HSE06 ΔSCF on r²SCAN+rVV10 geometries run on bare (0001) surface of α-Al2O3, surface Al atom (bonded to 3 O, and to C of the adsorbate; 0.3 Å above the adsorbate-free surface's top heavy atom) beside intact adsorbed CF2, adsorption density 0.73 nm⁻² (remark: its lab check passed, but had no case like this; its calibration, in a metal, may not carry over; at best metastable, as a reacted form is lower) finished: EB(Al 2p3/2) (adsorbate-free surface E_vac = 0, calibrated to one experimental line) = 78.66 eV